Calculated properties

According to r2SCAN meta-GGA, substitutional Mo on the Co site at the CoSi₂(001)/Si(001) interface (7-fold model) (at a coverage of 0.84 × 10¹⁴ atoms cm⁻²) (remark: another sort of site lies lower; the contact is strongly strained; an idealized interface; this method failed its lab check) has a segregation energy (from the interior of CoSi2) of -0.58 eV.
At the r2SCAN+rVV10 level, the BaGeF₆(11-20)/AlInP₂(100) [zincblende (110)] interface shows a work of separation of 0.22 J/m², a shortest distance across of 2.60 Å and an interface dipole of -0.20 eV.
According to r2SCAN+rVV10, Ir(001) on CaF2(111) (fluorite structure) (remark: this method failed a lab check: a work of adhesion's change between two substrates) has a work of separation of 0.52 J/m², a work of adhesion (at most twice the metal's surface energy) of 0.52 J/m² and a contact angle of 149 degrees.
According to r2SCAN+rVV10, the WN(10-10)/RuO₂(110) interface has a work of separation of 2.03 J/m², a shortest distance across of 1.79 Å and a contact potential of -0.45 eV.
At the r2SCAN+rVV10 with HSE06 band edges level, a film of NbIr(101) on tetragonal GeO₂(110) (remark: this method failed a lab check: a barrier's change between two metals on one substrate) shows an electron barrier of 0.20 eV and a hole barrier of 3.55 eV.
According to r2SCAN+rVV10, P42/mnm MoO2(100) on Fm-3m PbS(111) has a shortest distance across of 2.71 Å and an interface dipole of 1.62 eV.
According to r2SCAN+rVV10 with HSE06 band edges, a CaMgC₂O₆(10-14)/La₂SiO₅(10-1) junction has a valence offset (film less substrate) of -0.53 eV and a conduction offset (film less substrate) of 0.43 eV.
According to r2SCAN with HSE06 band edges, crystalline HfTi on top of a-ZrO₂ (remark: a learned potential made the glass; doubtful) has a hole barrier of 4.244 eV.